Relaxed structures from a DFT study of these cases:
- a Si vacancy with added H near the interface of Si4O5N2 on Si(001)
- a Si vacancy near the interface of Si4O5N2 on Si(001)

They can include metastable forms and reference structures, such as a clean host or a free molecule. Learned potentials proposed many of the starting structures, and made any amorphous part.

A periodic cell (H7N22O54Si153, charge +2, net moment 1 μB), relaxed in r2SCAN:
236
Lattice="11.5491 0 0 0 11.5491 0 -0.5436 -0.5228 28.8671" pbc="T T T"
O 10.913 7.302 0.156
O 0.396 11.349 0.315
O 3.309 11.33 0.348
Si 10.298 11.425 0.484
Si 2.197 3.556 0.63
Si 9.296 3.853 0.563
O 5.162 6.025 0.596
Si 4.583 7.537 0.645
Si 4.955 11.267 0.614
Si 5.202 3.285 0.804
Si 9.467 7.448 0.986
Si 2.279 7.585 1
Si 1.845 11.353 1.122
Si 9.559 1.794 1.807
O 5.562 8.081 1.833
Si 5.478 5.235 2.035
Si 1.792 5.524 2.017
Si 9.544 9.579 1.95
Si 5.497 1.47 2.14
Si 1.834 1.837 2.238
Si 9.375 5.522 2.226
Si 5.539 9.664 2.297
Si 1.816 9.408 2.381
Si 7.593 1.719 3.263
Si 11.348 1.859 3.405
Si 7.393 5.601 3.416
Si 11.402 5.553 3.414
Si 7.621 9.654 3.392
Si 3.647 5.545 3.494
Si 11.329 9.461 3.501
Si 3.701 1.72 3.622
Si 3.681 9.562 3.738
Si 7.5 3.649 4.733
Si 7.501 7.607 4.699
Si 7.589 -0.067 4.821
Si 11.362 7.494 4.798
Si 11.364 11.444 4.782
Si 3.701 3.681 4.917
Si 11.378 3.705 4.856
Si 3.703 7.498 4.867
Si 3.65 11.441 5.055
Si 9.411 7.527 6.122
Si 9.478 -0.109 6.194
Si 1.746 3.678 6.23
Si 5.65 3.666 6.211
Si 9.417 3.699 6.157
Si 1.737 7.53 6.173
Si 5.645 7.549 6.175
Si 1.667 11.433 6.248
Si 5.668 11.422 6.224
Si 5.651 5.621 7.546
Si 9.425 5.627 7.531
Si 1.719 9.467 7.525
Si 5.625 9.469 7.545
Si 9.453 9.466 7.498
Si 1.728 1.778 7.608
Si 5.635 1.766 7.593
Si 9.459 1.794 7.563
Si 1.75 5.624 7.568
Si 3.686 1.751 8.91
Si 7.549 1.763 8.942
Si 11.364 1.777 8.949
Si 3.702 5.63 8.906
Si 7.54 5.627 8.941
Si 11.358 5.631 8.915
Si 3.657 9.484 8.86
Si 7.549 9.464 8.899
Si 11.362 9.475 8.891
Si 3.694 3.674 10.248
Si 3.668 7.588 10.247
Si -0.17 -0.168 10.29
Si 3.672 -0.174 10.262
Si 7.538 -0.178 10.286
Si -0.172 3.695 10.281
Si 7.537 3.689 10.28
Si -0.165 7.58 10.265
Si 7.539 7.564 10.29
Si 5.587 -0.184 11.625
Si 1.775 3.65 11.612
Si 5.605 3.683 11.621
Si 9.457 3.661 11.631
Si 1.754 7.554 11.649
Si 5.58 7.641 11.618
Si 9.48 7.597 11.638
Si 1.77 -0.179 11.653
Si 9.457 -0.172 11.656
Si 1.77 5.569 12.942
Si 9.517 5.626 12.892
Si 5.531 5.677 12.867
Si 1.752 1.743 13.024
Si 5.599 1.729 12.969
Si 9.425 1.742 13.018
Si 1.819 9.47 13.054
Si 5.63 9.52 13.096
Si 9.45 9.488 13.072
Si 7.52 5.789 14.052
Si -0.134 5.457 14.313
Si 3.66 5.665 14.336
Si -0.2 1.669 14.376
Si 7.482 1.724 14.379
Si 3.707 1.762 14.362
Si -0.126 9.421 14.386
Si 3.717 9.449 14.507
Si 7.559 9.629 14.519
Si 7.315 3.865 15.278
Si -0.062 7.403 15.556
Si 7.527 7.559 15.599
Si 3.691 3.721 15.697
Si -0.204 -0.237 15.806
Si 3.748 -0.104 15.807
Si 11.205 3.543 15.785
Si 3.642 7.48 15.838
Si 7.618 -0.006 16.061
Si 9.03 3.868 16.761
Si 5.629 4.452 16.822
Si 9.525 7.106 16.805
Si 1.726 3.381 16.95
Si 1.743 0.066 17.033
H 1.736 1.712 16.969
Si 5.721 6.814 16.962
Si 5.579 -0.026 17.327
N 9.282 5.439 17.394
Si 9.668 -0.035 17.493
H 1.715 7.825 17.48
O 8.298 2.767 17.792
O 1.203 8.381 18.094
O 5.344 10.127 18.21
N 5.643 1.362 18.439
O 6.047 3.967 18.361
N 9.749 7.632 18.445
O 10.251 1.128 18.529
O 1.981 3.648 18.526
O 6.261 6.982 18.502
O 9.456 10.236 18.464
Si 6.898 2.606 18.629
Si 9.661 5.994 18.953
Si 1.832 0.004 19.426
O 11.085 5.397 19.434
Si 9.365 8.946 19.444
O 3.36 8.705 19.536
N 3.549 -0.072 19.61
Si 1.733 8.505 19.629
Si 4.401 9.954 19.551
Si 4.541 1.339 19.814
Si 7.107 7.064 19.895
Si 10.839 1.359 20.049
N 1.026 1.526 19.965
N 7.775 8.667 20.023
O 7.404 2.322 20.124
Si 1.926 3.057 20.065
N 8.444 5.91 20.122
N 1.162 10.094 20.129
O 1.288 7.15 20.495
N 3.483 2.543 20.593
O 7.54 -0.299 20.806
Si 0.419 5.739 20.756
O 10.353 9.072 20.776
O 5.383 9.71 20.808
O 10.553 0.051 20.941
O 10.132 2.556 20.881
O 1.345 4.358 20.925
H 6.103 6.839 20.934
Si 6.989 9.75 21.077
Si -0.151 10.256 21.229
Si 7.05 1.188 21.255
N 5.367 1.171 21.359
Si 9.004 5.662 21.73
N 10.75 5.904 22
H 2.897 0.541 22.098
Si 3.883 1.626 22.099
O 8.622 4.177 22.245
Si 9.253 2.695 22.271
O 8.007 1.661 22.465
O 8.094 6.725 22.541
O 7.294 9.291 22.611
O 0.474 10.423 22.719
Si 7.221 7.832 23.32
O 5.636 7.437 23.366
O 10.199 2.45 23.547
O 3.953 2.061 23.665
H 1.271 4.759 23.722
Si 10.966 6.188 23.698
O 10.808 7.772 24.054
Si 0.997 10.92 24.2
H 7.07 4.398 24.318
N 0.862 5.484 24.298
O 3.223 8.111 24.34
O 2.515 -0.055 24.371
O 9.651 5.56 24.436
O 0.071 0.593 24.694
Si 4.701 7.524 24.685
Si 3.58 1.045 24.926
Si 10.477 1.695 24.947
N 7.837 7.761 24.918
N 0.878 9.504 25.143
N 7.11 4.964 25.155
Si 8.388 6.096 25.305
Si 10.903 8.773 25.334
O 4.913 0.275 25.427
O 4.595 6.038 25.368
O 9.788 9.936 25.416
Si 2.196 8.52 25.549
O 9.189 0.943 25.583
N 5.379 8.628 25.822
O 10.954 2.828 25.981
Si 1.35 5.567 25.955
Si 7.061 8.839 26.034
N 7.273 10.561 26.025
O 3.027 1.954 26.145
Si 5.733 5.157 26.151
O 1.812 7.092 26.221
Si 8.899 11.035 26.224
O 2.476 4.482 26.387
Si 5.938 -0.073 26.651
O 10.87 7.93 26.711
O 2.959 9.394 26.666
N 5.098 3.682 26.783
N 8.87 6.157 26.934
Si 3.404 3.3 26.999
N 0.011 5.276 27.007
Si 4.456 9.11 27.169
O 6.497 1.305 27.3
Si -0.398 3.643 27.349
O 6.289 6.038 27.411
Si 10.457 6.526 27.414
O 7.456 8.387 27.553
O 9.239 11.034 27.82
Si 6.088 2.764 27.905
Si 7.624 6.798 27.933
N 5.103 10.548 27.885
O 0.727 2.837 28.179
O 4.381 7.902 28.225
O 9.915 3.632 28.361
O 7.441 3.455 28.462
H 1.208 7.317 28.518
N 3.195 2.995 28.726

A periodic cell (H7N22O54Si153, charge +2, net moment 1 μB), relaxed in r2SCAN:
236
Lattice="11.5491 0 0 0 11.5491 0 -0.5436 -0.5228 28.8671" pbc="T T T"
O 10.925 7.286 0.116
O 3.323 11.332 0.334
O 0.422 11.361 0.314
Si 9.315 3.834 0.539
Si 10.326 11.414 0.508
O 5.171 6.037 0.602
Si 4.965 11.258 0.628
Si 2.201 3.577 0.677
Si 4.596 7.549 0.661
Si 5.187 3.29 0.829
Si 9.494 7.449 0.978
Si 2.298 7.607 1.03
Si 1.87 11.366 1.136
Si 9.588 1.794 1.811
O 5.578 8.086 1.848
Si 5.495 5.242 2.04
Si 1.825 5.546 2.045
Si 9.586 9.576 1.966
Si 5.504 1.467 2.143
Si 9.421 5.516 2.204
Si 1.868 1.84 2.257
Si 5.565 9.677 2.294
Si 1.854 9.442 2.403
Si 7.609 1.735 3.269
Si 11.377 1.871 3.422
Si 7.43 5.608 3.407
Si 11.43 5.574 3.433
Si 7.649 9.664 3.399
Si 3.686 5.576 3.525
Si 11.369 9.469 3.528
Si 3.73 1.736 3.656
Si 3.729 9.59 3.765
Si 7.531 3.665 4.745
Si 7.534 7.616 4.705
Si 11.394 -0.084 4.801
Si 7.616 -0.049 4.834
Si 11.389 7.511 4.821
Si 3.738 3.703 4.94
Si 11.409 3.719 4.869
Si 3.738 7.531 4.891
Si 3.687 -0.08 5.093
Si 9.442 7.549 6.141
Si 9.51 -0.085 6.215
Si 5.687 3.695 6.245
Si 9.449 3.724 6.176
Si 1.769 7.553 6.197
Si 5.684 7.573 6.2
Si 1.7 -0.09 6.28
Si 5.71 -0.092 6.271
Si 1.776 3.705 6.252
Si 9.486 9.49 7.52
Si 1.758 1.812 7.642
Si 9.498 1.822 7.592
Si 1.781 5.653 7.594
Si 5.693 5.653 7.582
Si 9.459 5.656 7.553
Si 1.743 9.491 7.551
Si 5.668 9.493 7.582
Si 5.687 1.808 7.658
Si -0.159 5.668 8.944
Si 3.733 5.665 8.935
Si -0.156 9.503 8.922
Si 3.684 9.514 8.885
Si 7.598 9.495 8.939
Si -0.153 1.816 8.993
Si 3.712 1.796 8.959
Si 7.618 1.812 9.015
Si 7.587 5.667 8.977
Si 7.601 -0.154 10.337
Si -0.141 -0.141 10.325
Si 3.691 -0.146 10.293
Si -0.14 3.747 10.325
Si 3.72 3.73 10.304
Si -0.134 7.614 10.306
Si 3.695 7.623 10.281
Si 7.6 7.597 10.339
Si 7.62 3.763 10.356
Si 5.622 -0.146 11.629
Si 5.656 3.729 11.648
Si 5.622 7.679 11.63
Si 9.519 -0.155 11.732
Si 1.789 -0.149 11.698
Si 1.786 3.726 11.677
Si 9.542 3.769 11.745
Si 1.781 7.596 11.692
Si 9.538 7.631 11.716
Si 5.605 5.726 12.889
Si 1.76 1.794 13.044
Si 5.629 1.763 12.969
Si 9.455 1.796 13.043
Si 1.791 5.649 13.04
Si 9.662 5.736 13.086
Si 1.833 9.496 13.115
Si 5.679 9.56 13.091
Si 9.531 9.497 13.178
Si 7.581 5.826 14.102
Si 3.728 1.821 14.342
Si 3.727 5.711 14.346
Si 7.504 1.74 14.38
Si -0.191 1.764 14.402
Si 3.769 9.501 14.492
Si 7.583 9.661 14.537
Si 0.032 5.667 14.63
Si -0.051 9.446 14.555
Si 7.305 3.871 15.273
Si 7.504 7.609 15.641
Si 3.702 3.763 15.694
Si -0.232 -0.139 15.825
Si 3.764 -0.049 15.757
Si 3.825 7.54 15.814
Si 11.222 3.608 15.859
Si 7.611 0.011 16.068
Si 0.137 7.657 16.142
Si 8.993 3.856 16.765
Si 5.63 4.447 16.831
Si 9.469 7.107 16.771
Si 1.755 0.137 16.945
H 1.797 1.755 16.945
Si 1.749 3.41 16.956
Si 5.746 6.796 16.974
Si 5.558 -0.008 17.287
N 9.167 5.467 17.389
Si 9.623 -0.068 17.515
O 0.901 8.049 17.687
O 8.272 2.78 17.829
O 5.304 10.11 18.111
N 5.599 1.337 18.444
O 6.017 3.951 18.377
O 2.026 3.634 18.533
H 10.836 7.759 18.482
O 9.423 10.152 18.461
O 10.154 1.07 18.588
Si 6.856 2.583 18.643
O 6.163 6.943 18.552
N 9.824 7.59 18.572
Si 9.56 5.862 18.968
O 3.173 8.686 19.089
Si 1.553 8.402 19.204
Si 1.773 -0.037 19.292
O 10.973 5.23 19.394
Si 4.28 9.874 19.372
Si 9.264 8.962 19.547
N 3.48 -0.141 19.565
Si 4.489 1.263 19.813
N 1.016 9.99 19.831
N 0.989 1.48 19.908
Si 7.008 6.981 19.935
Si 1.906 3.006 20.047
N 7.688 8.59 20.015
Si 10.811 1.309 20.073
O 7.356 2.268 20.134
N 8.357 5.847 20.121
O 1.14 7.089 20.168
N 3.445 2.477 20.596
O 5.225 9.534 20.65
Si 0.353 5.669 20.668
O 7.41 11.161 20.746
O 10.293 9.041 20.824
O 10.109 2.498 20.916
O 1.303 4.321 20.885
O 10.58 -0.011 20.966
H 6.019 6.759 20.983
Si 6.815 9.675 21.022
Si 6.992 1.115 21.244
Si -0.109 10.182 21.152
N 5.31 1.079 21.358
Si 8.959 5.624 21.743
N 10.719 5.887 21.943
H 2.843 0.49 22.096
Si 3.837 1.566 22.106
O 8.569 4.132 22.223
Si 9.201 2.645 22.285
O 7.978 1.571 22.439
O 8.049 6.728 22.492
O 7.118 9.244 22.556
O 0.668 10.327 22.57
Si 7.152 7.799 23.31
O 5.589 7.348 23.373
O 10.119 2.461 23.583
O 3.925 2.03 23.656
H 1.191 4.695 23.708
Si 10.947 6.182 23.66
O 10.787 7.766 23.997
Si 1.033 10.864 24.109
H 7.034 4.379 24.324
N 0.836 5.468 24.258
O 3.21 8.084 24.33
O 2.523 -0.083 24.376
O 9.604 5.564 24.361
O 0.03 0.521 24.475
Si 4.677 7.492 24.707
Si 3.58 1.025 24.942
Si 10.508 1.642 24.925
N 7.811 7.76 24.883
N 7.082 4.965 25.145
N 0.871 9.474 25.081
Si 8.364 6.092 25.284
Si 10.894 8.75 25.299
O 4.928 0.273 25.42
O 4.566 6.021 25.411
O 9.779 9.906 25.41
Si 2.181 8.491 25.538
O 9.247 0.91 25.622
N 5.363 8.623 25.81
Si 1.333 5.531 25.928
O -0.441 2.725 25.952
Si 7.046 8.838 26.021
N 7.276 10.559 26.021
O 3.026 1.931 26.156
Si 5.72 5.141 26.175
O 1.793 7.057 26.19
Si 8.91 11.004 26.252
O 2.455 4.441 26.352
Si 5.941 -0.074 26.661
O 10.884 7.884 26.655
O 2.938 9.364 26.657
N 5.09 3.666 26.794
N 8.865 6.154 26.901
Si 3.393 3.287 27.014
N -0.013 5.227 26.963
Si 4.442 9.108 27.171
O 6.501 1.304 27.309
Si -0.389 3.584 27.322
O 6.297 6.03 27.415
Si 10.457 6.493 27.383
O 7.46 8.377 27.527
O 9.247 10.98 27.84
Si 6.071 2.753 27.938
Si 7.634 6.793 27.928
N 5.096 10.545 27.875
O 9.835 3.538 28.21
O 4.389 7.899 28.224
O 0.696 2.846 28.251
O 7.403 3.462 28.519
H 1.221 7.324 28.545
N 3.182 3.007 28.733

A periodic cell (H7N22O54Si153, charge +2, net moment 1 μB), relaxed in r2SCAN:
236
Lattice="11.5491 0 0 0 11.5491 0 -0.5436 -0.5228 28.8671" pbc="T T T"
O 10.928 7.287 0.119
O 0.423 11.36 0.343
O 3.327 11.338 0.371
Si 9.316 3.837 0.534
Si 10.323 11.416 0.513
O 5.174 6.037 0.617
Si 4.974 11.273 0.627
Si 2.199 3.577 0.676
Si 4.605 7.552 0.665
Si 5.184 3.288 0.82
Si 9.496 7.45 0.974
Si 2.306 7.604 1.034
Si 1.869 11.369 1.154
Si 9.591 1.8 1.823
O 5.595 8.097 1.845
Si 5.502 5.239 2.049
Si 9.585 9.572 1.976
Si 1.833 5.545 2.063
Si 5.518 1.479 2.161
Si 9.428 5.517 2.206
Si 1.869 1.85 2.281
Si 5.576 9.678 2.315
Si 1.856 9.428 2.421
Si 7.622 1.736 3.284
Si 11.378 1.874 3.433
Si 7.442 5.603 3.413
Si 11.434 5.569 3.438
Si 7.658 9.666 3.418
Si 3.693 5.564 3.534
Si 11.367 9.476 3.534
Si 3.739 1.734 3.664
Si 3.729 9.587 3.774
Si 7.546 7.612 4.715
Si 11.404 -0.086 4.816
Si 7.543 3.667 4.761
Si 11.403 7.508 4.828
Si 7.629 -0.049 4.851
Si 11.418 3.722 4.885
Si 3.753 7.52 4.904
Si 3.749 3.699 4.96
Si 3.702 -0.088 5.107
Si 9.454 7.551 6.148
Si 9.522 -0.082 6.228
Si 9.462 3.723 6.191
Si 1.78 7.552 6.204
Si 5.698 7.572 6.211
Si 1.71 -0.09 6.288
Si 5.723 -0.091 6.286
Si 1.787 3.702 6.264
Si 5.701 3.692 6.259
Si 9.505 9.49 7.528
Si 9.516 1.821 7.603
Si 1.797 5.651 7.605
Si 5.705 5.651 7.594
Si 9.478 5.656 7.562
Si 1.765 9.488 7.56
Si 5.686 9.492 7.594
Si 1.774 1.808 7.652
Si 5.701 1.807 7.672
Si 3.748 5.665 8.947
Si -0.139 9.501 8.931
Si 3.703 9.51 8.897
Si 7.618 9.495 8.947
Si -0.134 1.815 9.003
Si 3.725 1.794 8.97
Si 7.637 1.81 9.02
Si -0.143 5.669 8.955
Si 7.604 5.669 8.984
Si 7.621 -0.152 10.343
Si -0.118 -0.142 10.333
Si 3.708 -0.148 10.303
Si -0.117 3.744 10.333
Si 3.733 3.727 10.313
Si -0.112 7.614 10.318
Si 3.715 7.62 10.295
Si 7.626 7.598 10.345
Si 7.645 3.757 10.355
Si 5.642 -0.153 11.635
Si 5.681 3.719 11.637
Si 5.65 7.675 11.633
Si 1.807 -0.152 11.712
Si 9.539 -0.154 11.736
Si 1.803 3.735 11.694
Si 1.802 7.596 11.709
Si 9.559 7.631 11.728
Si 9.565 3.775 11.752
Si 5.65 5.708 12.871
Si 5.649 1.76 12.971
Si 9.475 1.798 13.046
Si 1.778 1.796 13.051
Si 1.808 5.655 13.067
Si 9.705 5.735 13.098
Si 1.846 9.496 13.133
Si 5.698 9.558 13.097
Si 9.551 9.504 13.185
Si 7.617 5.812 14.095
Si 3.748 1.82 14.348
Si 3.787 5.691 14.309
Si 7.523 1.729 14.385
Si -0.172 1.778 14.411
Si 3.797 9.501 14.493
Si 7.599 9.653 14.543
Si -0.043 9.455 14.571
Si 0.054 5.714 14.674
Si 7.341 3.859 15.271
Si 7.568 7.588 15.624
Si 3.736 3.768 15.691
Si -0.228 -0.123 15.83
Si 3.773 -0.052 15.763
Si 3.908 7.518 15.794
Si 11.24 3.626 15.863
Si 7.617 0.002 16.077
Si 0.064 7.715 16.211
H 2.689 7.347 16.614
Si 9.013 3.859 16.788
Si 5.671 4.454 16.826
H 1.827 1.764 16.929
Si 1.77 3.419 16.949
Si 9.463 7.144 16.877
Si 1.76 0.147 16.951
Si 5.831 6.803 16.962
Si 5.557 -0.012 17.305
N 9.17 5.454 17.389
Si 9.626 -0.07 17.534
O 0.907 8.126 17.646
O 8.271 2.765 17.827
O 5.275 10.111 18.119
O 6.025 3.948 18.372
N 5.6 1.336 18.456
O 2.04 3.642 18.525
O 6.186 6.962 18.547
O 9.402 10.168 18.47
O 10.158 1.08 18.594
N 9.675 7.573 18.555
Si 6.863 2.583 18.652
Si 9.535 5.922 18.972
O 3.126 8.71 19.099
Si 1.487 8.425 19.182
Si 1.761 -0.019 19.303
O 10.929 5.223 19.406
Si 4.252 9.875 19.389
Si 9.281 8.911 19.506
N 3.467 -0.125 19.579
Si 4.48 1.273 19.821
N 0.987 10.022 19.826
N 0.979 1.502 19.911
Si 7.027 7.009 19.939
Si 1.896 3.028 20.044
Si 10.801 1.323 20.084
O 7.349 2.278 20.149
N 8.33 5.826 20.144
O 1.115 7.103 20.149
N 7.689 8.614 20.054
N 3.435 2.496 20.599
Si 0.326 5.69 20.642
O 5.211 9.552 20.662
O 7.392 -0.371 20.779
O 10.282 9.045 20.822
O 10.093 2.51 20.925
O 1.295 4.346 20.871
O 10.571 0.014 20.992
H 6.018 6.789 20.973
Si 6.808 9.684 21.037
Si -0.139 10.188 21.145
Si 6.979 1.129 21.262
N 5.295 1.102 21.373
Si 8.945 5.621 21.738
N 10.709 5.89 21.948
H 2.817 0.522 22.106
Si 3.819 1.59 22.106
Si 9.191 2.652 22.296
O 8.568 4.14 22.271
O 7.96 1.588 22.462
O 8.056 6.719 22.532
O 7.089 9.255 22.586
O 0.65 10.322 22.57
Si 7.148 7.802 23.311
O 5.587 7.334 23.391
O 10.119 2.451 23.59
O 3.912 2.04 23.667
H 1.297 4.82 23.656
Si 10.94 6.185 23.652
O 10.768 7.771 23.997
Si 1.027 10.855 24.097
H 7.028 4.401 24.322
N 0.834 5.482 24.265
O 3.206 8.082 24.346
O 2.519 -0.092 24.381
O 9.625 5.564 24.404
O 0.029 0.509 24.494
Si 4.674 7.493 24.713
Si 3.571 1.023 24.936
Si 10.511 1.636 24.924
N 7.804 7.763 24.896
N 0.867 9.47 25.086
N 7.084 4.967 25.158
Si 8.365 6.099 25.285
Si 10.89 8.748 25.295
O 4.92 0.275 25.427
O 4.561 6.027 25.433
O 9.775 9.905 25.425
Si 2.173 8.49 25.549
O 9.249 0.915 25.641
N 5.359 8.63 25.819
Si 1.329 5.536 25.927
O -0.433 2.714 25.959
Si 7.044 8.84 26.025
N 7.276 10.561 26.036
O 3.025 1.923 26.166
Si 5.722 5.148 26.18
O 1.8 7.057 26.219
Si 8.91 11.006 26.255
O 2.449 4.442 26.362
Si 5.94 -0.07 26.657
O 10.883 7.885 26.658
O 2.929 9.367 26.673
N 5.087 3.67 26.799
N 8.857 6.158 26.912
Si 3.391 3.285 27.004
N -0.016 5.228 26.966
Si 4.436 9.114 27.171
O 6.501 1.305 27.315
Si -0.393 3.586 27.314
O 6.291 6.025 27.436
Si 10.452 6.495 27.379
O 7.446 8.382 27.541
Si 6.069 2.755 27.931
Si 7.628 6.798 27.93
N 5.09 10.553 27.882
O 9.249 10.981 27.851
O 9.826 3.534 28.202
O 4.388 7.912 28.237
O 0.68 2.852 28.269
O 7.392 3.461 28.538
H 1.22 7.32 28.554
N 3.178 3.004 28.736

A periodic cell (H7N22O54Si153, charge +2, net moment 1 μB), relaxed in r2SCAN:
236
Lattice="11.5491 0 0 0 11.5491 0 -0.5436 -0.5228 28.8671" pbc="T T T"
O 10.917 7.293 0.118
O 3.317 11.329 0.331
O 0.42 11.362 0.31
Si 9.306 3.828 0.532
Si 10.324 11.412 0.506
O 5.156 6.034 0.598
Si 4.958 11.258 0.629
Si 2.19 3.574 0.69
Si 4.586 7.548 0.66
Si 5.173 3.284 0.834
Si 9.489 7.454 0.988
Si 2.291 7.605 1.033
Si 1.865 11.365 1.136
Si 9.584 1.792 1.809
O 5.583 8.087 1.833
Si 5.488 5.241 2.036
Si 9.584 9.58 1.969
Si 5.5 1.464 2.147
Si 1.823 5.545 2.051
Si 9.422 5.511 2.198
Si 1.864 1.835 2.264
Si 5.565 9.675 2.289
Si 1.85 9.442 2.403
Si 7.607 1.734 3.269
Si 11.372 1.87 3.424
Si 7.429 5.606 3.399
Si 11.428 5.573 3.434
Si 7.647 9.665 3.399
Si 3.686 5.577 3.527
Si 11.368 9.47 3.53
Si 3.728 1.735 3.66
Si 3.73 9.589 3.76
Si 7.532 3.666 4.743
Si 7.536 7.614 4.7
Si 11.394 -0.084 4.803
Si 7.617 -0.05 4.834
Si 11.389 7.512 4.821
Si 3.74 3.704 4.941
Si 11.409 3.72 4.869
Si 3.74 7.533 4.891
Si 3.689 -0.083 5.092
Si 9.443 7.551 6.14
Si 9.511 -0.083 6.215
Si 5.69 3.698 6.243
Si 9.45 3.726 6.175
Si 1.771 7.555 6.195
Si 5.688 7.575 6.197
Si 1.702 -0.089 6.278
Si 5.712 -0.091 6.271
Si 1.778 3.708 6.25
Si 1.748 9.492 7.549
Si 9.49 9.492 7.52
Si 1.763 1.814 7.637
Si 9.502 1.825 7.59
Si 1.785 5.656 7.591
Si 5.698 5.656 7.58
Si 9.463 5.659 7.552
Si 5.674 9.494 7.58
Si 5.692 1.81 7.654
Si -0.153 5.673 8.942
Si 3.738 5.669 8.932
Si -0.15 9.506 8.921
Si 3.691 9.517 8.882
Si 7.603 9.499 8.939
Si -0.146 1.82 8.989
Si 3.717 1.8 8.953
Si 7.624 1.816 9.01
Si 7.592 5.671 8.976
Si -0.131 -0.136 10.321
Si 3.701 -0.142 10.287
Si 7.609 -0.148 10.334
Si 3.727 3.733 10.298
Si -0.13 3.75 10.32
Si -0.126 7.618 10.306
Si 3.704 7.627 10.278
Si 7.609 7.601 10.338
Si 7.629 3.766 10.351
Si 5.631 -0.14 11.625
Si 5.664 3.734 11.638
Si 5.631 7.681 11.628
Si 1.801 -0.143 11.693
Si 9.529 -0.149 11.727
Si 1.797 3.735 11.672
Si 9.552 3.775 11.739
Si 1.792 7.602 11.691
Si 9.547 7.635 11.716
Si 5.619 5.725 12.882
Si 1.775 1.802 13.036
Si 5.641 1.772 12.964
Si 9.467 1.803 13.037
Si 1.803 5.655 13.041
Si 9.675 5.738 13.082
Si 1.846 9.505 13.111
Si 5.694 9.566 13.085
Si 9.543 9.506 13.174
Si 7.593 5.825 14.093
Si 3.742 1.841 14.338
Si 3.744 5.719 14.341
Si 7.517 1.746 14.374
Si -0.173 1.775 14.393
Si -0.038 9.455 14.549
Si 3.787 9.509 14.484
Si 7.594 9.657 14.534
Si 0.041 5.683 14.625
Si 7.329 3.873 15.274
Si 7.553 7.6 15.627
Si 3.789 -0.036 15.744
Si 3.724 3.779 15.703
Si -0.222 -0.126 15.819
Si 11.238 3.617 15.849
Si 3.867 7.548 15.804
Si 7.63 0.016 16.056
Si 0.098 7.667 16.13
Si 9.018 3.866 16.769
Si 5.66 4.461 16.833
Si 9.488 7.148 16.844
Si 1.776 0.165 16.915
H 1.827 1.783 16.948
Si 1.76 3.439 16.954
Si 5.791 6.811 16.959
Si 5.582 0.009 17.277
N 9.204 5.459 17.382
Si 9.632 -0.061 17.514
O 0.98 8.043 17.625
O 8.29 2.784 17.831
O 5.319 10.13 18.108
N 5.62 1.348 18.446
O 6.035 3.961 18.384
O 2.004 3.661 18.549
O 6.183 6.976 18.544
N 9.717 7.585 18.532
O 9.423 10.183 18.471
O 10.168 1.088 18.584
Si 6.881 2.597 18.646
Si 9.55 5.944 18.953
Si 1.548 8.539 19.053
O 3.177 8.718 19.098
Si 1.791 0.001 19.257
O 10.976 5.27 19.396
Si 4.309 9.906 19.373
Si 9.304 8.915 19.483
N 3.492 -0.12 19.564
Si 4.511 1.279 19.808
N 1.007 10.033 19.78
N 0.991 1.479 19.904
Si 7.039 7.014 19.92
Si 1.916 2.976 20.034
N 7.718 8.61 20.046
Si 10.807 1.314 20.069
O 7.372 2.273 20.143
N 8.351 5.831 20.129
O 1.283 7.07 20.247
N 3.454 2.484 20.59
Si 0.244 5.494 20.745
O 5.238 9.548 20.653
O 10.333 9.019 20.791
O 7.416 11.169 20.765
O 10.123 2.509 20.928
O 1.282 4.254 20.934
H 2.034 7.137 20.862
O 10.578 -0.002 20.969
H 6.039 6.788 20.962
Si 6.839 9.677 21.034
Si -0.119 10.186 21.123
Si 7.002 1.119 21.248
N 5.318 1.097 21.359
Si 8.896 5.6 21.741
N 10.675 5.828 21.984
H 2.849 0.49 22.081
Si 3.841 1.566 22.102
O 8.538 4.112 22.245
Si 9.2 2.638 22.296
O 7.988 1.557 22.451
O 8.034 6.712 22.521
O 0.69 10.312 22.53
O 7.103 9.245 22.579
Si 7.135 7.796 23.319
O 5.572 7.337 23.377
O 10.126 2.474 23.591
O 3.913 2.029 23.653
Si 10.913 6.147 23.701
H 1.012 4.538 23.819
O 10.78 7.737 23.996
Si 1.028 10.854 24.08
H 7.018 4.361 24.35
N 0.818 5.431 24.26
O 3.198 8.075 24.314
O 2.514 -0.089 24.364
O 0.016 0.506 24.436
O 9.577 5.537 24.401
Si 4.665 7.487 24.713
Si 3.569 1.021 24.938
Si 10.513 1.632 24.922
N 7.791 7.752 24.896
N 0.856 9.463 25.052
N 7.055 4.96 25.161
Si 8.333 6.086 25.307
Si 10.881 8.74 25.291
O 4.918 0.271 25.414
O 4.544 6.022 25.424
O 9.767 9.896 25.4
Si 2.166 8.486 25.522
O 9.251 0.902 25.619
N 5.346 8.626 25.808
O -0.417 2.705 25.95
Si 1.316 5.518 25.937
Si 7.029 8.837 26.029
N 7.267 10.557 26.022
O 3.011 1.925 26.152
Si 5.696 5.14 26.192
O 1.769 7.049 26.161
Si 8.903 10.996 26.249
O 2.436 4.432 26.362
O 10.871 7.874 26.647
O 2.918 9.358 26.642
Si 5.93 -0.074 26.659
N 5.071 3.662 26.801
N 8.844 6.155 26.919
Si 3.377 3.275 27.021
N -0.032 5.217 26.97
Si 4.421 9.111 27.168
O 6.49 1.305 27.305
Si -0.4 3.569 27.323
O 6.278 6.033 27.425
Si 10.441 6.489 27.388
O 7.436 8.379 27.537
O 9.246 10.97 27.834
Si 6.055 2.749 27.944
Si 7.614 6.797 27.947
N 5.079 10.546 27.869
O 9.803 3.506 28.175
O 4.363 7.899 28.217
O 0.675 2.844 28.27
O 7.381 3.464 28.531
H 1.217 7.314 28.544
N 3.166 2.994 28.736
